Computed values

Formula & System & Method & Remark & Result \\
\hline
β-Si$_3$N$_4$(0001) with OH and NH coverages of 6.0 and 6.0 nm⁻² & band of the rock of CH3 bonded to Si (the highest in wavenumber of 3 such; 3 modes per cell) at the reacting site after the step O-H* + SiMe3(NMe2) → O-SiMe3* + HNMe2, in-plane cell area of 1.5 nm² & r²SCAN+rVV10 & such values missed their lab check in r2SCAN+rVV10; the product may have lower forms & harmonic vibrational frequency (intensity-weighted average) 861 cm-1; harmonic frequency with H replaced by D 751 cm-1 \\
hydroxylated α-cristobalite SiO$_2$(101) (single silanols, 4.9 OH/nm²) & band of the O-H stretch of OH bonded to Hf and Si (one mode per cell) at the reacting site after the step O-H* + HfCp(NMe2)3 → O-Hf(NMe2)3* + CpH, in-plane cell area of 1.6 nm² & rev-vdW-DF2 & such values missed their lab check in r2SCAN+rVV10; the product may have lower forms & harmonic normal-mode frequency 3583 cm-1 \\